Simulation summary

| Compound | Space group | Case | Theory | Enthalpy of formation [eV/atom] | experimental value |
|---|---|---|---|---|---|
| NaNdO₂ | I4₁/amd, No. 141 | - | r2SCAN | -2.89 | - |
| AgHgAsS3 | Cc | - | HSE06 | -0.20 | - |
| In3TaO7 | C2221 | no spin | r2SCAN | -2.17 | - |
| MgB2C2 | Pnnm | - | HSE06 | -0.17 | - |
| Mg2CdTe3 | Cc | - | r²SCAN+rVV10 | -0.86 | - |
| ε-Ag₃Sn | Pmmn, No. 59 | - | r2SCAN | 0.02 | formation enthalpy -0.0435 eV/atom (298 K) |
| LaSc2Te4 | Pnma | - | r²SCAN+rVV10 | -1.59 | - |
| TiGeSi | Fdd2, No. 43 | - | r2SCAN | -0.43 | - |
| C14 FeBe2 | P63/mmc | - | r2SCAN | -0.23 | - |
| BaGeSi | P213 | - | r2SCAN | -0.50 | - |
| Mg₂HgTe₃ | Cc, No. 9 | - | r²SCAN+rVV10 | -0.73 | - |
| B3 AlP | - | no spin | r²SCAN+rVV10 | -0.73 | AlP (F-43m): formation enthalpy -166.5 kJ/mol (single crystal, 298 K) |
| Gd₅Ru₂O₁₂ | C2/m, No. 12 | - | r2SCAN | -2.94 | - |
| SiBr₂F₂ | C2/c, No. 15 | - | r²SCAN+rVV10 | -2.12 | - |
| CdIn2S4 | I-4 | - | r²SCAN+rVV10 | -0.76 | - |
| TaCo₂Al₅ | I4/mmm, No. 139 | - | r2SCAN | -0.43 | - |